* (0001) surface of β-Si3N4 bearing 6.0 NH2 and 6.0 NH per square nanometer, band of the rock of CH3 bonded to N (the highest in wavenumber of 4 such; 2 modes per cell) at the reacting site after the step N-H* + HfCp(NMe2)3 → N-Hf(C5H5)(NMe2)2* + HNMe2, in-plane cell area of 1.5 nm²: r2SCAN+rVV10 (remark: not checked against measurements; the product may have lower forms) absolute IR intensity A per cell (E-field perpendicular to the surface) 3.2 km/mol
* GaN(0001), with NH2 on three in four of the top Ga atoms and NH3 on the rest, band of the rock of NH3 bonded to Ga (mixed with the rock of NH2 bonded to Ga; wag of NH2 bonded to Ga; the lower in wavenumber of 2 such; 5 modes per cell), 1.0 nm² cell: GGA-PBEsol (remark: not checked against measurements; the slab has an unscreened polarization field) absolute IR intensity A per cell (E-field perpendicular to the surface) 6.5 km/mol
* otherwise H-covered Si0.25Ge0.75(001)-2×1, band of the rock of SiH3 bonded to Si (mixed with the motion of the slab's own bonds; 4 modes per cell) at the reacting site after the step Si2H6(g) → SiH3* + SiH3* (at the two atoms of one dimer (bare Si and bare Si)), 2.5 nm² cell: GGA-PBEsol (remark: not checked against measurements; the product may have lower forms) absolute IR intensity A per cell (E-field perpendicular to the surface) 0.7 km/mol
* adsorbate-free Ru(0001), band of the in-plane vibration of H bonded to three Ru (the lower in wavenumber of 2 such; one mode per cell) at the reacting site before the step NMe2* + H* → HNMe2 (earlier: HNMe2 dissociates at a bond to H), in-plane cell area of 1.0 nm²: GGA-PBEsol (remark: not checked against measurements) absolute IR intensity A per cell (E-field perpendicular to the surface) 0.0 km/mol
* hydroxylated α-Al2O3(0001) (15.3 bridging OH/nm²), band of the antisymmetric Mo-F stretch of F bonded to Mo (mixed with the skeletal bend at Al bonded to six O; one mode per cell) at the reacting site after the step O-H* + O-MoF5* → (O)2MoF4* + HF (earlier: MoF6 binds at O-H and loses F as HF), in-plane cell area of 1.4 nm²: GGA-PBEsol (remark: not checked against measurements; the product may have lower forms; less sure, as it couples to atoms that were held) absolute IR intensity A per cell (E-field perpendicular to the surface) 0.0 km/mol
* (001) face of silicon (2×1 structure, rest of the surface covered with H), band of the symmetric Si-H stretch of SiH3 bonded to Si (one mode per cell) at the reacting site after the step Si2H6(g) → Si2H5* + H* (at the two atoms of one dimer (bare Si and bare Ge)), in-plane cell area of 2.4 nm²: r2SCAN+rVV10 (remark: not checked against measurements; this method's intensities are noisy on Si and Ge, and weak ones by twofold or more; the product may have lower forms) absolute IR intensity A per cell (E-field perpendicular to the surface) 0.2 km/mol
* dried a-SiO2 surface (strained, exposed Si, 1.4 free OH nm⁻²), band of the Si-O stretch of OH bonded to Si (mixed with the motion of the slab's own bonds; one mode per cell) at the reacting site before the step O-H* + HfCl4 → O-HfCl3* + HCl, in-plane cell area of 1.5 nm²: GGA-PBEsol (remark: not checked against measurements; one small patch, and a learned potential made the glass; rough, from few k-points) IIR per cell (in-plane, x + y) 95 km/mol
* amorphous HfO2 with 6.7 OH/nm², band of the torsion of OH bonded to Hf (the lower in wavenumber of 2 such; one mode per cell), in-plane cell area of 1.2 nm²: r2SCAN+rVV10 (remark: not checked against measurements; one small patch, and a learned potential made the glass; less sure, as it couples to atoms that were held) absolute IR intensity A per cell (E-field perpendicular to the surface) 35 km/mol